DFT results

1. BeHg3Te4 in P-43m: DFT-PBE energy of mixing from HgTe and BeTe in the F-43m structure 37.19 meV/atom